{"compound": "CH₃C(O)CHCCH₂* -> CH₃CCHCCH₂* + O* on PtSi(011) with Si termination, in the b < a < c setting", "method": "harmonic transition-state theory on RPBE//rev-vdW-DF2", "base-10 logarithm of the forward reaction rate constant in s⁻¹ at 200 °C": -3.3, "base-10 logarithm of the forward reaction rate constant in s⁻¹ at 300 °C": -0.5, "base-10 logarithm of the forward reaction rate constant in s⁻¹ at 400 °C": 1.4, "common logarithm of the reaction probability per molecule striking the surface from the gas at 300 °C": -1.4}
{"compound": "SiH₃SiH₂SiH₂(a) → SiH₃SiH₂(a) + SiH₂(a), CoSi(100), Co/Si termination", "method": "harmonic transition-state theory on rev-vdW-DF2", "remark": "this method missed its lab check on barriers; an adsorbate has partly split; only an estimate, as no saddle converged", "base-10 logarithm of the forward reaction rate constant in s⁻¹ at 200 °C": 6.9, "base-10 logarithm of the forward reaction rate constant in s⁻¹ at 300 °C": 8.0, "base-10 logarithm of the forward reaction rate constant in s⁻¹ at 400 °C": 8.8}